Relaxed structures from a DFT study of Nb on Al's site in Al7BN8 (Cm)

They can include metastable forms and reference structures, such as a clean host or a free molecule. Learned potentials proposed many of the starting structures, and made any amorphous part.

A periodic cell (Al41B6N48Nb, charge +2), relaxed in r2SCAN with forces of up to 0.39 eV/Å left:
96
Lattice="9.7657 0 0.0055 4.8829 -9.1373 0.0027 -0.0177 0 -10.5579" pbc="T T T"
N 12.883 -6.105 -10.533
N 8.018 -3.035 -10.538
Al 9.893 -3.045 -10.537
N 5.495 -7.642 -9.636
Nb 7.463 -7.626 -9.624
N 10.308 -7.589 -9.634
Al 12.237 -7.585 -9.637
Al 2.497 -4.607 -9.636
N 10.384 -4.581 -9.623
N 5.493 -4.549 -9.635
Al 7.364 -4.469 -9.609
Al 2.474 -1.566 -9.625
N 5.486 -1.56 -9.628
Al 7.37 -1.559 -9.631
N 10.372 -1.489 -9.628
Al 4.947 -4.579 -7.852
Al 4.921 -7.612 -7.802
Al 9.914 -7.609 -7.811
N 12.789 -7.508 -7.807
N 3.038 -4.702 -7.797
Al 9.84 -4.55 -7.846
N 7.924 -4.436 -7.793
N 7.911 -1.657 -7.794
Al 4.955 -1.517 -7.846
Al 9.822 -1.546 -7.846
N 3.027 -1.397 -7.788
N 7.961 -7.712 -7.732
N 5.544 -6.097 -6.996
N 10.599 -6.074 -7.002
B 12.223 -6.068 -6.974
Al 2.494 -3.066 -6.969
N 5.702 -3.049 -7.014
B 7.329 -3.029 -6.98
N 10.424 -3.044 -6.987
N 0.823 -0.012 -7.008
N 5.541 -0.006 -6.989
Al 7.381 -0.019 -6.972
Al 7.375 -6.029 -6.936
B 2.425 -0.113 -6.915
N 12.745 -6.096 -5.401
N 7.859 -3.044 -5.401
N 2.972 -0.028 -5.4
Al 4.875 -6.093 -5.271
N 3.139 -3.057 -5.256
Al 5.012 -3.049 -5.256
Al 9.759 -3.047 -5.272
Al 4.882 -0.011 -5.271
N 8.017 -0.003 -5.254
N 8.023 -6.091 -5.241
Al 9.9 -6.087 -5.245
Al 0.118 -0.01 -5.243
Al 12.255 -7.651 -4.372
N 5.498 -7.594 -4.361
Al 7.372 -7.589 -4.384
N 10.372 -7.643 -4.362
N 5.498 -4.598 -4.362
Al 7.375 -4.592 -4.374
Al 2.494 -4.542 -4.369
N 10.38 -4.541 -4.354
Al 2.488 -1.584 -4.364
N 5.497 -1.504 -4.359
Al 7.375 -1.492 -4.367
N 10.378 -1.553 -4.349
Al 4.947 -7.631 -2.593
Al 9.843 -7.601 -2.59
Al 9.845 -4.577 -2.585
Al 4.951 -4.546 -2.594
Al 4.96 -1.546 -2.59
Al 9.836 -1.52 -2.58
N 12.801 -7.751 -2.522
N 7.915 -7.484 -2.523
N 7.915 -4.707 -2.529
N 3.038 -4.446 -2.521
N 3.042 -1.665 -2.527
N 7.923 -1.394 -2.518
N 5.714 -6.091 -1.752
B 7.32 -6.068 -1.848
Al 2.491 -0.025 -1.775
N 5.708 -0.001 -1.76
B 7.342 -0.004 -1.757
N 5.544 -9.136 -1.71
N 10.431 -6.092 -1.722
Al 12.272 -6.098 -1.715
B 2.453 -3.065 -1.729
N 5.547 -3.049 -1.715
Al 7.383 -3.043 -1.703
N 10.591 -3.048 -1.732
N 12.727 -9.134 -0.104
N 7.906 -6.029 -0.128
N 2.991 -3.064 -0.118
Al 4.997 -6.052 -0.012
Al 9.838 -6.049 -0.008
Al 4.888 -3.05 -0.004
N 3.171 -0.07 -0.016
Al 5.114 -0.032 -0.003
Al 9.729 -0.04 -0.018

A periodic cell (Al41B6N48Nb), relaxed in r2SCAN with forces of up to 0.34 eV/Å left:
96
Lattice="9.7657 0 0.0055 4.8829 -9.1373 0.0027 -0.0177 0 -10.5579" pbc="T T T"
Al 9.743 -6.06 -10.536
N 12.878 -6.091 -10.529
Al 4.896 -3.053 -10.548
N 8.024 -3.054 -10.523
Al 9.894 -3.036 -10.53
N 5.438 -7.601 -9.612
Nb 7.446 -7.57 -9.57
N 10.334 -7.598 -9.632
Al 12.241 -7.578 -9.628
Al 2.489 -4.601 -9.633
Al 7.431 -4.578 -9.599
N 10.378 -4.574 -9.623
N 5.521 -4.548 -9.632
N 5.514 -1.563 -9.624
Al 7.389 -1.57 -9.624
Al 2.507 -1.52 -9.643
N 10.391 -1.479 -9.63
Al 4.974 -4.573 -7.854
Al 4.924 -7.602 -7.803
Al 9.831 -7.597 -7.825
N 12.788 -7.487 -7.786
N 3.048 -4.708 -7.795
Al 9.812 -4.558 -7.849
N 7.927 -1.617 -7.792
Al 4.956 -1.51 -7.849
Al 9.837 -1.539 -7.843
N 3.038 -1.438 -7.797
N 7.91 -4.323 -7.736
N 7.919 -7.883 -7.608
N 10.422 -9.13 -6.986
Al 12.259 -9.134 -6.967
N 5.573 -6.09 -7.002
Al 7.438 -6.063 -7.044
N 10.595 -6.076 -6.999
B 12.224 -6.08 -6.986
Al 2.502 -3.07 -6.977
N 5.7 -3.029 -7.005
B 7.347 -3.019 -6.982
N 10.429 -3.05 -6.984
N 0.808 -0.019 -6.996
B 2.448 -0.065 -6.942
N 12.762 -6.093 -5.396
N 7.868 -3.019 -5.383
N 2.975 -0.052 -5.362
Al 4.901 -6.088 -5.283
N 8.023 -6.084 -5.28
Al 5.012 -3.039 -5.257
Al 9.764 -3.046 -5.268
Al 4.877 -0.005 -5.27
N 12.899 -9.134 -5.241
Al 9.894 -6.087 -5.249
N 3.137 -3.057 -5.25
Al 0.123 -0.012 -5.244
N 5.503 -7.592 -4.368
Al 7.385 -7.591 -4.404
N 10.385 -7.637 -4.358
Al 12.264 -7.642 -4.364
N 5.501 -4.588 -4.368
Al 7.381 -4.587 -4.402
Al 2.502 -4.545 -4.366
N 10.391 -4.544 -4.351
Al 7.382 -1.487 -4.351
Al 2.493 -1.581 -4.348
N 10.38 -1.554 -4.337
N 5.502 -1.498 -4.349
Al 4.964 -7.623 -2.592
Al 9.843 -7.598 -2.583
N 7.925 -7.502 -2.567
N 7.921 -4.678 -2.577
Al 9.84 -4.58 -2.579
Al 4.96 -4.548 -2.595
Al 4.968 -1.54 -2.577
Al 9.85 -1.512 -2.563
N 12.816 -7.741 -2.519
N 3.046 -4.445 -2.52
N 3.048 -1.668 -2.513
N 7.936 -1.391 -2.505
N 10.616 -9.136 -1.756
N 5.694 -6.084 -1.765
B 7.34 -6.068 -1.805
N 5.56 -9.126 -1.7
N 10.428 -6.091 -1.704
Al 12.268 -6.093 -1.703
B 2.469 -3.056 -1.719
Al 7.4 -3.057 -1.696
N 5.557 -3.049 -1.712
N 10.6 -3.046 -1.726
Al 2.519 -0.006 -1.737
B 7.354 -0.003 -1.742
N 7.867 -6.013 -0.32
N 12.746 -9.134 -0.104
N 3.005 -3.061 -0.116
Al 4.998 -6.047 -0.003
N 3.25 -0.059 -0.026
Al 5.113 -0.029 0.002
Al 9.758 -0.003 0.006

A periodic cell (Al41B6N48Nb, atomic moments summing to 1.4 μB), relaxed in r2SCAN with forces of up to 0.14 eV/Å left:
96
Lattice="9.7657 0 0.0055 4.8829 -9.1373 0.0027 -0.0177 0 -10.5579" pbc="T T T"
Al 4.864 -9.128 -10.55
Al 4.872 -3.05 -10.552
Al 4.999 -6.089 -10.54
N 12.877 -6.097 -10.532
N 8.023 -3.01 -10.536
Al 9.893 -3.039 -10.532
Al 7.371 -4.49 -9.65
N 5.454 -7.629 -9.634
Nb 7.596 -7.634 -9.618
N 10.293 -7.598 -9.631
Al 12.234 -7.579 -9.634
Al 2.491 -4.611 -9.641
N 10.381 -4.582 -9.626
N 5.491 -4.544 -9.634
N 5.52 -1.568 -9.624
Al 2.489 -1.545 -9.645
Al 7.392 -1.544 -9.631
N 10.382 -1.49 -9.632
Al 4.952 -7.609 -7.853
Al 4.957 -4.585 -7.856
Al 9.832 -4.56 -7.854
Al 4.96 -1.517 -7.854
Al 9.852 -7.624 -7.795
N 12.788 -7.491 -7.792
N 3.04 -4.704 -7.798
N 7.915 -4.435 -7.792
N 7.934 -1.647 -7.794
Al 9.849 -1.53 -7.847
N 3.044 -1.408 -7.801
N 7.957 -7.779 -7.562
N 5.545 -6.094 -6.99
N 10.594 -6.081 -7
B 12.221 -6.085 -6.986
Al 2.502 -3.055 -6.986
N 5.707 -3.049 -7.014
B 7.339 -3.045 -6.996
N 10.427 -3.048 -6.991
N 0.825 -0.001 -6.995
N 5.557 -0.017 -6.98
Al 7.392 -0.007 -6.974
B 7.338 -9.131 -6.916
Al 7.385 -6.077 -6.934
N 12.751 -6.096 -5.393
N 7.865 -3.04 -5.405
Al 4.882 -6.093 -5.273
N 3.138 -3.056 -5.263
Al 5.012 -3.046 -5.261
Al 9.763 -3.049 -5.277
N 2.977 -0.035 -5.346
Al 4.879 -0.009 -5.267
N 12.907 -9.135 -5.246
N 8.021 -6.074 -5.217
Al 9.895 -6.087 -5.243
Al 0.131 -0.002 -5.245
N 5.506 -7.588 -4.355
Al 7.387 -7.585 -4.353
N 10.383 -7.641 -4.358
Al 12.263 -7.647 -4.362
N 5.493 -4.59 -4.361
Al 7.372 -4.577 -4.37
Al 2.502 -4.543 -4.37
N 10.392 -4.54 -4.355
Al 2.488 -1.583 -4.359
N 5.506 -1.505 -4.357
Al 7.384 -1.489 -4.366
N 10.375 -1.557 -4.35
Al 4.97 -7.619 -2.577
Al 9.842 -7.601 -2.58
N 7.922 -4.653 -2.557
Al 9.841 -4.574 -2.584
Al 4.955 -4.547 -2.583
Al 4.961 -1.541 -2.585
Al 9.845 -1.512 -2.572
N 12.819 -7.74 -2.521
N 7.93 -7.496 -2.516
N 3.044 -4.447 -2.525
N 3.044 -1.683 -2.537
N 7.934 -1.387 -2.521
Al 2.505 -0.03 -1.753
N 5.731 0 -1.763
N 5.551 -9.136 -1.709
B 12.236 -9.134 -1.742
N 5.703 -6.073 -1.747
N 10.438 -6.089 -1.724
Al 12.275 -6.094 -1.706
B 7.336 -6.011 -1.742
B 2.461 -3.061 -1.727
N 5.551 -3.042 -1.709
Al 7.393 -3.029 -1.701
N 10.595 -3.046 -1.731
N 7.887 -5.915 -0.257
N 12.738 -9.127 -0.113
N 2.992 -3.077 -0.122
N 3.232 -0.153 -0.069
Al 9.768 -6.045 -0.014
Al 5.098 -0.049 -0.008

A periodic cell (Al41B6N48Nb, charge -2, atomic moments summing to 1.4 μB), relaxed in r2SCAN with forces of up to 0.40 eV/Å left:
96
Lattice="9.7657 0 0.0055 4.8829 -9.1373 0.0027 -0.0177 0 -10.5579" pbc="T T T"
Al -0.008 0.001 -10.556
Al 5.024 -6.104 -10.532
N 12.884 -6.106 -10.53
Al 9.719 -6.043 -10.527
Al 4.883 -3.063 -10.546
N 8.006 -3.063 -10.508
Al 9.873 -3.053 -10.526
Al 2.483 -1.529 -9.654
N 5.427 -7.652 -9.644
N 10.323 -7.627 -9.642
Al 12.24 -7.593 -9.63
Nb 7.664 -7.527 -9.552
Al 2.503 -4.614 -9.637
Al 7.405 -4.639 -9.568
N 10.408 -4.566 -9.631
N 5.484 -4.549 -9.633
N 5.508 -1.57 -9.624
Al 7.382 -1.573 -9.624
N 10.371 -1.504 -9.636
Al 4.982 -7.604 -7.864
Al 4.977 -4.574 -7.852
Al 9.751 -4.609 -7.882
Al 4.938 -1.498 -7.853
Al 9.792 -7.573 -7.811
N 12.801 -7.478 -7.783
N 3.052 -4.712 -7.792
N 7.922 -1.583 -7.791
N 3.028 -1.456 -7.803
Al 9.832 -1.545 -7.849
N 7.871 -4.244 -7.704
N 7.939 -7.901 -7.484
Al 7.428 -6.069 -7.129
N 10.427 -9.127 -6.984
Al 12.26 -9.109 -6.97
N 5.551 -6.087 -6.992
N 10.622 -6.077 -6.987
B 12.229 -6.087 -6.994
Al 2.482 -3.083 -6.991
N 10.407 -3.076 -7
N 5.677 -3.009 -6.999
B 7.335 -2.986 -6.981
N 0.803 -0.03 -6.99
B 2.445 -0.039 -6.917
N 12.764 -6.097 -5.378
N 7.855 -2.994 -5.373
Al 4.897 -6.094 -5.289
N 8.013 -6.067 -5.303
Al 9.88 -6.086 -5.261
N 3.117 -3.067 -5.257
Al 9.749 -3.056 -5.284
Al 4.992 -3.035 -5.261
N 2.968 -0.076 -5.321
Al 0.116 -0.01 -5.25
Al 4.864 -0.002 -5.276
N 12.89 -9.129 -5.232
N 5.503 -7.595 -4.369
Al 7.388 -7.583 -4.418
N 10.378 -7.635 -4.357
Al 12.257 -7.638 -4.357
Al 2.495 -4.555 -4.368
N 5.486 -4.583 -4.371
Al 7.368 -4.577 -4.431
N 10.386 -4.546 -4.354
Al 2.473 -1.599 -4.345
N 10.36 -1.565 -4.345
N 5.49 -1.497 -4.347
Al 7.37 -1.481 -4.343
Al 4.967 -7.624 -2.59
Al 9.83 -7.601 -2.578
N 7.923 -7.512 -2.581
Al 4.952 -4.556 -2.591
N 7.913 -4.65 -2.621
Al 9.827 -4.59 -2.581
Al 4.948 -1.544 -2.575
Al 9.832 -1.525 -2.568
N 12.815 -7.745 -2.519
N 3.04 -4.457 -2.526
N 3.031 -1.695 -2.532
N 7.922 -1.4 -2.501
N 5.688 -6.081 -1.771
B 7.34 -6.019 -1.792
N 5.721 -0.007 -1.758
N 10.434 -6.096 -1.711
Al 12.27 -6.102 -1.694
B 2.462 -3.063 -1.714
N 5.547 -3.051 -1.714
Al 7.391 -3.069 -1.682
N 10.585 -3.055 -1.729
N 0.659 -0.006 -1.728
Al 2.501 -0.016 -1.745
B 7.348 -0.016 -1.72
N 7.896 -5.896 -0.39
N 2.999 -3.081 -0.129
N 3.208 -0.154 -0.08
N 7.86 -0.012 -0.122
Al 5.057 -0.052 -0.004

A periodic cell (Al41B6N48Nb, charge -4, atomic moments summing to 1.4 μB), relaxed in r2SCAN with forces of up to 0.23 eV/Å left:
96
Lattice="9.7657 0 0.0055 4.8829 -9.1373 0.0027 -0.0177 0 -10.5579" pbc="T T T"
Al 4.859 -9.119 -10.546
Al 5.014 -6.099 -10.54
Al 4.87 -3.06 -10.543
N 7.977 -3.075 -10.478
Al 9.845 -3.031 -10.516
Al 5.011 -0.052 -10.547
N 10.313 -7.614 -9.656
Al 12.246 -7.584 -9.695
Al 2.503 -4.599 -9.698
N 5.442 -7.639 -9.634
Al 7.406 -4.66 -9.551
N 10.4 -4.555 -9.641
N 5.487 -4.548 -9.627
N 5.49 -1.568 -9.601
Al 7.366 -1.58 -9.59
Al 2.466 -1.495 -9.616
N 10.354 -1.488 -9.614
Nb 7.656 -7.472 -9.542
Al 4.969 -7.585 -7.861
N 12.791 -7.484 -7.859
N 3.044 -4.683 -7.866
Al 9.747 -4.595 -7.888
Al 9.778 -7.57 -7.826
Al 4.965 -4.575 -7.847
N 7.912 -1.571 -7.756
Al 4.929 -1.491 -7.83
Al 9.823 -1.531 -7.828
N 3.02 -1.445 -7.768
N 7.868 -4.228 -7.69
N 7.926 -7.899 -7.488
Al 7.416 -6.065 -7.123
B 12.228 -6.078 -7.062
N 10.424 -9.112 -6.981
N 5.542 -6.079 -6.965
N 10.589 -6.069 -7.031
Al 2.484 -3.103 -6.968
N 10.407 -3.069 -6.996
N 5.668 -3.004 -6.985
B 7.343 -2.97 -6.957
N 0.791 -0.015 -6.976
Al 12.26 -9.065 -6.948
B 2.449 -0.03 -6.896
N 12.729 -6.086 -5.604
N 7.864 -2.974 -5.361
Al 9.766 -9.121 -5.256
N 8.021 -6.059 -5.308
Al 9.905 -6.078 -5.266
Al 9.769 -3.056 -5.267
N 2.978 -0.076 -5.31
Al 4.986 -9.134 -5.229
N 12.88 -9.069 -5.202
Al 4.831 -6.085 -5.237
N 3.108 -3.106 -5.224
Al 4.979 -3.032 -5.244
N 5.522 -7.6 -4.366
Al 7.396 -7.572 -4.406
N 10.396 -7.62 -4.357
N 5.506 -4.562 -4.37
Al 7.376 -4.57 -4.419
N 10.407 -4.545 -4.354
Al 12.326 -7.48 -4.265
Al 2.562 -4.693 -4.276
Al 2.475 -1.613 -4.326
N 10.357 -1.554 -4.333
N 5.488 -1.49 -4.337
Al 7.371 -1.444 -4.323
Al 4.866 -7.559 -2.605
Al 9.871 -7.602 -2.573
N 7.949 -7.487 -2.57
N 7.939 -4.656 -2.615
Al 4.86 -4.609 -2.605
Al 9.866 -4.57 -2.58
Al 4.928 -1.558 -2.561
Al 9.812 -1.493 -2.551
N 3.018 -1.6 -2.513
N 7.907 -1.468 -2.484
N 12.753 -7.961 -2.404
N 2.983 -4.223 -2.41
Al 12.349 -6.09 -1.896
B 7.366 -6.023 -1.791
N 5.521 -9.098 -1.721
Al 7.362 -9.095 -1.725
N 5.729 -6.078 -1.745
N 10.474 -6.086 -1.73
N 5.527 -3.08 -1.713
Al 7.373 -3.108 -1.671
B 2.458 -2.98 -1.683
N 10.55 -3.004 -1.701
B 7.339 -0.075 -1.692
N 5.685 -0.045 -1.728
N 7.935 -5.899 -0.385
N 12.899 -6.092 -0.055
N 2.988 -3.012 -0.078
N 7.849 -0.057 -0.074
Al 9.777 -6.035 -0.007
N 3.174 -0.105 -0.039

A periodic cell (Al41B6N48Nb, charge -1, atomic moments summing to 0.7 μB), relaxed in r2SCAN with forces of up to 0.21 eV/Å left:
96
Lattice="9.7657 0 0.0055 4.8829 -9.1373 0.0027 -0.0177 0 -10.5579" pbc="T T T"
Al -0.008 -0.005 -10.553
Al 5.01 -6.082 -10.532
Al 9.75 -6.051 -10.537
N 12.886 -6.104 -10.527
Al 4.892 -3.057 -10.547
N 8.011 -3.083 -10.507
Al 9.88 -3.05 -10.526
Al 2.494 -1.517 -9.662
N 5.448 -7.637 -9.616
N 10.322 -7.612 -9.636
Al 12.241 -7.592 -9.634
Al 7.416 -4.654 -9.567
Al 2.504 -4.606 -9.636
N 10.4 -4.573 -9.625
N 5.497 -4.545 -9.632
N 5.507 -1.561 -9.625
Al 7.385 -1.583 -9.625
N 10.38 -1.498 -9.632
Nb 7.556 -7.52 -9.491
Al 4.978 -4.565 -7.851
Al 9.784 -4.569 -7.863
Al 4.949 -1.497 -7.851
Al 4.942 -7.591 -7.827
Al 9.842 -7.569 -7.813
N 12.791 -7.478 -7.785
N 3.053 -4.704 -7.793
N 7.925 -1.587 -7.791
Al 9.835 -1.536 -7.846
N 3.033 -1.44 -7.803
N 7.897 -4.253 -7.708
N 7.947 -7.896 -7.563
Al 7.43 -6.025 -7.104
N 10.425 -9.12 -6.983
Al 12.262 -9.117 -6.965
N 5.558 -6.08 -6.989
N 10.615 -6.064 -6.99
B 12.232 -6.074 -6.987
Al 2.495 -3.072 -6.984
N 10.423 -3.053 -6.99
N 5.69 -3.008 -6.999
B 7.346 -2.987 -6.977
N 0.81 -0.017 -6.994
B 2.449 -0.071 -6.936
N 12.765 -6.091 -5.386
N 7.864 -2.999 -5.37
N 2.973 -0.061 -5.356
Al 4.9 -6.085 -5.28
N 8.019 -6.074 -5.308
Al 9.888 -6.081 -5.254
N 3.131 -3.058 -5.254
Al 5.006 -3.033 -5.256
Al 9.759 -3.044 -5.274
Al 4.874 -0.001 -5.271
N 12.897 -9.128 -5.235
Al 0.122 -0.007 -5.246
N 5.504 -7.59 -4.367
Al 7.387 -7.583 -4.421
N 10.384 -7.632 -4.36
Al 12.263 -7.636 -4.359
N 5.499 -4.582 -4.365
Al 7.38 -4.582 -4.414
Al 2.502 -4.546 -4.365
N 10.391 -4.54 -4.353
Al 2.486 -1.586 -4.349
N 10.373 -1.554 -4.34
N 5.498 -1.492 -4.346
Al 7.378 -1.48 -4.34
Al 4.969 -7.623 -2.588
Al 9.84 -7.601 -2.582
N 7.929 -7.512 -2.589
N 7.924 -4.673 -2.595
Al 4.964 -4.556 -2.586
Al 9.84 -4.584 -2.58
Al 4.958 -1.542 -2.574
Al 9.842 -1.518 -2.564
N 12.819 -7.745 -2.518
N 3.049 -4.452 -2.522
N 3.04 -1.683 -2.529
N 7.931 -1.399 -2.498
N 5.7 -6.088 -1.758
B 7.358 -6.066 -1.797
N 5.73 -0.002 -1.754
N 5.55 -9.135 -1.714
N 10.442 -6.094 -1.713
Al 12.278 -6.099 -1.699
B 2.468 -3.058 -1.718
Al 7.399 -3.071 -1.684
N 10.595 -3.052 -1.726
N 5.555 -3.049 -1.712
Al 2.508 -0.01 -1.747
B 7.354 -0.012 -1.726
N 7.913 -5.998 -0.36
N 3.005 -3.069 -0.124
N 3.208 -0.097 -0.071
N 7.868 -0.01 -0.111
Al 5.062 -0.039 -0.004

A periodic cell (Al41B6N48Nb, charge -1, atomic moments summing to 1.9 μB), relaxed in r2SCAN with forces of up to 0.29 eV/Å left:
96
Lattice="9.7657 0 0.0055 4.8829 -9.1373 0.0027 -0.0177 0 -10.5579" pbc="T T T"
Al 4.872 -9.135 -10.553
Al 5.013 -6.102 -10.53
N 12.875 -6.101 -10.532
Al 4.875 -3.053 -10.548
N 8.006 -3.045 -10.514
Al 9.874 -3.049 -10.526
N 5.429 -7.65 -9.643
N 10.291 -7.6 -9.629
Al 12.237 -7.587 -9.634
Nb 7.651 -7.543 -9.567
Al 2.499 -4.611 -9.639
Al 7.372 -4.582 -9.604
N 10.389 -4.582 -9.622
N 5.475 -4.544 -9.632
N 5.511 -1.562 -9.625
Al 7.386 -1.56 -9.627
Al 2.482 -1.53 -9.65
N 10.373 -1.503 -9.633
Al 4.969 -7.6 -7.866
Al 4.959 -4.581 -7.853
Al 9.818 -4.553 -7.852
Al 4.957 -1.517 -7.853
Al 9.859 -7.627 -7.781
N 12.787 -7.485 -7.787
N 3.039 -4.705 -7.793
N 7.937 -1.617 -7.793
Al 9.85 -1.525 -7.847
N 3.046 -1.428 -7.801
N 7.918 -4.335 -7.741
N 7.991 -7.834 -7.502
Al 12.282 -9.135 -6.965
N 5.534 -6.089 -6.985
Al 7.387 -6.076 -7.043
N 10.598 -6.075 -6.999
B 12.223 -6.085 -6.99
Al 2.503 -3.058 -6.985
N 5.702 -3.037 -7.007
B 7.354 -3.025 -6.99
N 10.431 -3.043 -6.986
N 0.828 -0.002 -6.993
N 5.568 -0.024 -6.971
B 2.47 -0.003 -6.913
N 12.754 -6.096 -5.387
N 7.866 -3.015 -5.389
Al 4.888 -6.092 -5.276
N 8.01 -6.066 -5.268
Al 9.879 -6.085 -5.254
N 3.135 -3.058 -5.258
Al 5.01 -3.041 -5.26
Al 9.76 -3.045 -5.276
N 2.978 -0.053 -5.329
Al 4.876 -0.011 -5.265
N 12.907 -9.133 -5.235
Al 0.133 -0.001 -5.247
N 5.506 -7.588 -4.358
Al 7.389 -7.578 -4.387
N 10.382 -7.637 -4.363
Al 12.263 -7.642 -4.36
N 5.491 -4.586 -4.363
Al 7.37 -4.576 -4.403
Al 2.502 -4.547 -4.37
N 10.391 -4.541 -4.361
Al 7.382 -1.486 -4.351
Al 2.486 -1.589 -4.349
N 10.372 -1.556 -4.344
N 5.504 -1.503 -4.347
Al 4.973 -7.619 -2.58
Al 9.838 -7.603 -2.585
N 7.93 -7.499 -2.552
Al 4.959 -4.551 -2.583
N 7.922 -4.648 -2.595
Al 9.837 -4.577 -2.59
Al 4.954 -1.542 -2.577
Al 9.838 -1.517 -2.568
N 12.819 -7.744 -2.521
N 3.047 -4.45 -2.527
N 3.038 -1.686 -2.532
N 7.927 -1.394 -2.506
N 5.705 -6.075 -1.752
B 7.353 -6.014 -1.768
N 5.722 0 -1.755
N 10.45 -6.091 -1.739
Al 12.284 -6.097 -1.706
B 2.462 -3.059 -1.718
Al 7.392 -3.051 -1.687
N 10.589 -3.052 -1.728
N 5.549 -3.045 -1.709
N 0.661 -0.003 -1.723
Al 2.5 -0.018 -1.744
B 7.349 -0.007 -1.727
N 7.927 -5.889 -0.336
N 2.993 -3.079 -0.124
N 3.194 -0.151 -0.072
N 7.854 -0.002 -0.118
Al 9.782 -6.037 -0.026
Al 5.053 -0.047 -0.004

A periodic cell (Al41B6N48Nb, charge +1, atomic moments summing to 0.7 μB), relaxed in r2SCAN:
96
Lattice="9.7657 0 0.0055 4.8829 -9.1373 0.0027 -0.0177 0 -10.5579" pbc="T T T"
N 12.867 -6.101 -10.535
N 8.018 -3.033 -10.542
Al 9.891 -3.04 -10.539
N 5.459 -7.618 -9.624
Nb 7.481 -7.613 -9.61
N 10.298 -7.594 -9.634
Al 12.229 -7.584 -9.638
Al 2.485 -4.607 -9.641
N 10.372 -4.583 -9.629
N 5.495 -4.549 -9.638
Al 7.374 -4.499 -9.639
N 5.502 -1.567 -9.629
Al 7.378 -1.56 -9.635
Al 2.484 -1.542 -9.644
N 10.375 -1.485 -9.634
Al 4.951 -4.587 -7.857
Al 9.831 -4.56 -7.853
Al 4.952 -1.524 -7.854
Al 4.916 -7.608 -7.82
Al 9.875 -7.622 -7.809
N 12.777 -7.505 -7.799
N 3.034 -4.71 -7.801
N 7.915 -4.447 -7.799
N 7.919 -1.659 -7.798
Al 9.833 -1.542 -7.849
N 3.03 -1.41 -7.8
N 7.938 -7.796 -7.66
N 5.544 -6.1 -6.993
N 10.586 -6.083 -7.003
B 12.215 -6.084 -6.983
Al 2.495 -3.064 -6.981
N 5.701 -3.054 -7.017
N 10.422 -3.052 -6.993
B 7.331 -3.044 -6.992
N 0.813 -0.01 -7.007
N 5.54 -0.016 -6.987
Al 7.378 -0.022 -6.974
Al 7.382 -6.068 -6.945
B 2.441 -0.051 -6.941
N 12.743 -6.1 -5.401
N 7.859 -3.05 -5.408
N 2.97 -0.035 -5.378
Al 4.876 -6.096 -5.272
N 3.134 -3.059 -5.262
Al 5.008 -3.053 -5.261
Al 9.758 -3.053 -5.277
Al 4.874 -0.016 -5.271
N 8.016 -0.007 -5.254
N 8.018 -6.093 -5.237
Al 9.893 -6.093 -5.245
Al 0.122 -0.012 -5.248
Al 12.255 -7.655 -4.369
N 5.496 -7.596 -4.361
Al 7.375 -7.596 -4.371
N 10.375 -7.648 -4.363
N 5.493 -4.598 -4.364
Al 7.371 -4.594 -4.374
Al 2.495 -4.545 -4.372
N 10.382 -4.545 -4.358
Al 2.487 -1.584 -4.364
N 10.374 -1.559 -4.35
N 5.499 -1.51 -4.36
Al 7.378 -1.497 -4.368
Al 4.956 -7.628 -2.588
Al 9.839 -7.605 -2.588
Al 4.952 -4.552 -2.591
Al 9.839 -4.578 -2.587
Al 4.96 -1.547 -2.589
Al 9.84 -1.516 -2.576
N 12.808 -7.748 -2.524
N 7.918 -7.495 -2.527
N 7.917 -4.687 -2.547
N 3.039 -4.447 -2.525
N 3.042 -1.672 -2.53
N 7.927 -1.394 -2.521
B 7.331 -6.063 -1.786
Al 2.499 -0.027 -1.752
N 5.72 -0.004 -1.764
B 7.343 -0.004 -1.752
N 5.546 -9.136 -1.705
N 5.698 -6.087 -1.749
N 10.428 -6.093 -1.725
Al 12.268 -6.098 -1.716
B 2.456 -3.063 -1.731
N 5.547 -3.049 -1.714
Al 7.387 -3.043 -1.709
N 10.592 -3.049 -1.734
N 7.881 -6.013 -0.229
N 12.729 -9.134 -0.11
N 2.989 -3.068 -0.122
Al 4.987 -6.064 0.002
Al 9.799 -6.053 -0.013
Al 4.888 -3.052 -0.001
N 3.218 -0.09 -0.035
Al 5.102 -0.041 -0.007
Al 9.745 -0.009 -0.001
